gaseous MoO2H(iPr-amd) (name: (N,N'-diisopropylacetamidinato)hydridodioxomolybdenum) was studied in ωB97X-D3(BJ), where its Mo-O distance (center to ligand) equals 1.680 Å, its Mo-H distance (center to ligand) equals 1.698 Å, its shortest Mo-N distance (center to ligand) equals 2.090 Å, its longest Mo-N distance (center to ligand) equals 2.158 Å, its smallest H-Mo-N angle equals 74 degrees and its largest H-Mo-N angle equals 135 degrees.
the reactant complex of the gas-phase protolysis MoO2(acac)2 + (CH3)3CNH2 → MoO2((CH3)3CNH)(acac) + Hacac (singlet; Hacac: acetylacetone (enol), acac: acetylacetonate) was studied in ωB97X-D3(BJ), where its Mo-O distance (bond that the reaction breaks) equals 1.94 Å, its Mo-O Mayer bond order (bond that the reaction breaks) equals 0.77, its H-N distance (bond that the reaction breaks) equals 1.03 Å, its H-N Mayer bond order (bond that the reaction breaks) equals 0.92, its Mo-N distance (bond that the reaction forms) equals 2.36 Å and its Mo-N Mayer bond order (bond that the reaction forms) equals 0.38.